Calculated properties

Compound & System & Method & Remark & Result \\
\hline
a-InGaZnO4 at a low density of 5.53 g/cm³ & Ga atom (bonded to 5 O at 1.85 to 2.05 Å), sample 5, generated by quenching, no defect introduced & HSE06 on r²SCAN geometries & such values missed their lab check; a learned potential made the glass & quadrupole coupling C_Q of ⁷¹Ga -22.8 MHz \\
unsupported (001) nanosheet comprising 6 cationic layers of orthorhombic Pca21-HfO2 & polar c axis, 4 H2O adsorbed on each surface per 26 Å² cell, surfaces labeled by the as-cut polarization & PBEsol on r²SCAN+rVV10 geometries & not checked against measurements; the film left that phase as it relaxed, and what it became depends on the search & excess energy per surface area (mean of both faces, relative to the crystal and free H2O at 0 K) -1.097 J/m²; energy relative to the bulk monoclinic (P21/c) phase and free H2O at 0 K -239.1 meV per cation \\
the reaction Si(CH3)(OH)* → CH3* + SiOH* on W(110) & - & rev-vdW-DF2 & not checked against measurements & reaction energy (each species adsorbed separately) -0.56 eV \\
CH3CH adsorbate on Si-terminated RhSi(011) with the MnP structure (lattice axes b < a < c) & - & rev-vdW-DF2 & - & shortest bond from adsorbate C to surface Si 1.84 Å; shortest bond from adsorbate C to surface Rh 2.23 Å; longest C-H bond length within the adsorbate 1.11 Å; C-C bond length within the adsorbate 1.50 Å \\
individual Rh atom on the (100) surface of Mo & - & DFT (PBEsol) & the same calculation in r2SCAN+rVV10 missed its lab check on barriers; a lower route may have been missed & hopping diffusion barrier in the easiest direction 1.074 eV; hopping diffusion barrier in the second easiest direction 1.120 eV \\
cubic diamond (carbon) & Cl on a lattice site, net charge 0, spin state S = 3/2, defect symmetry ~C2v & r²SCAN on HSE06 geometries & such values missed their lab check; the ground state is unsure; not corrected for spin contamination & zero-field splitting D (spin-spin part only) 1517 MHz; size of the zero-field splitting E (spin-spin part only) 306 MHz \\
tetragonal (P42/nmc) ZrO2 with Ce on 6.25% of the cation sites, with the dopants filling adjacent cation planes in turn, normal to the polar phase's b axis & stress-free, Zr30Ce2O64 cell & r²SCAN+rVV10 & this method missed its lab check & energy relative to the polar Pca21 phase 17.8 meV per formula unit \\
methyl-terminated amorphous SiO2 with residual OH (2.8 Si-CH3 and 1.4 OH per nm²), a model of SiOCH & Si3H8 adsorbed, A = 1.45 nm² per cell & r²SCAN+rVV10 & one patch of a glass that a learned potential made; the slab may have a lower form & change in the cell's dipole moment on adsorption (positive if its positive end points outward) -0.07 e Å; zero-point correction to the adsorption energy 0.04 eV; harmonic entropy of adsorption (250 °C, 1 bar) -163 J/(mol K) \\
reaction HCl* + O* → OH* + Cl* on Si-terminated C54-TiSi2(111) & - & RPBE//rev-vdW-DF2 & a lower minimum lies just before the saddle & activation barrier from the separately adsorbed reactants 0.12 eV \\
Si36O75H6 model of amorphous SiO2 with a 1:6 OH-to-Si ratio & one CH4 molecule, at one cell's limiting aperture, a ring window of 10 Si and 10 O atoms, centered 2.37 Å from the closest atom of the undeformed glass, nearest contact H–O 2.02 Å & rev-vdW-DF2 on r²SCAN+rVV10 geometries & not checked against measurements; the glass is a bond-switching model & barrier to permeation (highest point of the easiest path through the glass, relative to the free gas) 0.90 eV; barrier to diffusion (highest point of the easiest path through the glass, relative to the lowest site) 1.24 eV \\
a (100) superlattice of anatase TiO2 and SiO2 & 1 and 1 cation planes in turn, stress-free, space group P21/m, the ideal anatase cell's axes & PBEsol on r²SCAN+rVV10 geometries & this method missed its lab check & optical permittivity along a 4.91; optical permittivity along b 5.09; optical permittivity along c 4.74 \\
amorphous indium gallium zinc oxide with an atomic ratio of In:Ga:Zn = 1:1:4 & Zn atom (bonded to 4 O at 1.97 to 2.09 Å), sample 1, generated by quenching, no defect introduced & LAK on r²SCAN geometries & such values missed their lab check; a learned potential made the glass; the sign means little, as η is near 1 & quadrupole coupling C_Q of ⁶⁷Zn -10.8 MHz \\
a-Al2O3 with an OH site density of 7.2 sites/nm² & reaction [C2H3O2]* + Mo(cht)(CO)3 → [C2H3O2]Mo(cht)(CO)2* + CO (Mo(cht)(CO)3 = tricarbonyl(cycloheptatriene)molybdenum) at a full inhibitor layer of acetic acid (bound by AcOH + OH* → C2H3O2* + H2O; 5.4 per nm²), A = 1.11 nm², P = 10 Pa & transition-state theory on r²SCAN+rVV10 & not checked against measurements; one patch of a glass that a learned potential made; the reference layer relaxed to a lower form; the slab has a lower form; with estimated vibrations & Arrhenius activation energy of desorption of the gaseous product (250 °C) 0.23 eV; log10 of the prefactor of desorption of the gaseous product in s⁻¹ (250 °C) 14.3; log10 of the rate constant of desorption of the gaseous product in s⁻¹ (250 °C) 12.1 \\
gaseous nBu & name: butyl radical & binary-encounter-Bethe (BEB) theory on Hartree-Fock orbitals with an ωB97M-V threshold & not checked against measurements & total electron-impact ionization cross section at 10 eV 0.197 Å²; total electron-impact ionization cross section at 12 eV 0.404 Å²; total electron-impact ionization cross section at 15 eV 1.19 Å²; total electron-impact ionization cross section at 20 eV 3.52 Å²; total electron-impact ionization cross section at 30 eV 7.13 Å²; total electron-impact ionization cross section at 50 eV 10.2 Å² \\
zinc-blende SiGe & interstitial B, ordered compound, not a random alloy, M_tot(q = +1) = 0 μB, M_tot(q = 0) = 1 μB, q = 0 in a local, not global, energy minimum & HISS & one charge is never the lowest (negative U); one vibration describes it poorly; from an extrapolated curve; such barriers missed their lab check, and real ones can be far lower & classical capture barrier from the configuration-coordinate curves (electron capture at charge +1) 0.05 eV; Marcus capture barrier (electron capture at charge +1) 0.00 eV \\
a 5-atom Ru cluster on bare TaC(100) & unreacted with the surface & RPBE & the same calculation in r2SCAN+rVV10 missed its lab check & energy of the heaped or upright form less the flat-lying form -0.30 eV \\